Computed values

GFN1-xTB (tight binding) predicts that Nb2WReS8 (space group Pmm2) (Pmm2 order with 57% unlike pairs) (remark: doubtful: it includes the strain energy of another functional's geometry) has an energy relative to the Pmm2 ordering with 0% unlike pairs of -91.00 meV atom⁻¹. r2SCAN+rVV10 predicts that TiNiPt₂AlGa (space group Amm2, No. 38) (remark: doubtful: it includes the strain energy of another functional's geometry) has an energy relative to the Pmm2 ordering with 0% unlike pairs of 3.952 meV atom⁻¹.